Simulation summary

| formula | space group | case | theory | remark | result |
|---|---|---|---|---|---|
| Ca3HgO | #221 | in the Ca3ZnO lattice | DFT-HSE06 | - | density of electronic states g(E) within roughly 0.2 eV on either side of the Fermi level 0.423 states/eV per atom; single-crystal elastic constant C44 49.93 GPa |
| Hf3SSeTe4 | P3m1 | at 2 GPa | MN15-L | - | density of electronic states g(E) within roughly 0.2 eV on either side of the Fermi level 0.185 states/eV per atom |
| Ni4AgSn2Sb | #139 | in the Ni4InSn2Sb lattice | HISS | doubtful: the k-mesh, or the interpolation on it, may be too coarse | density of electronic states g(E) within roughly 0.2 eV on either side of the Fermi level 0.363 states/eV per atom |
| Hf2AuAs4 | P-4m2 | - | DFT-HSE06 | - | density of electronic states g(E) within roughly 0.2 eV on either side of the Fermi level 0.145 states/eV per atom |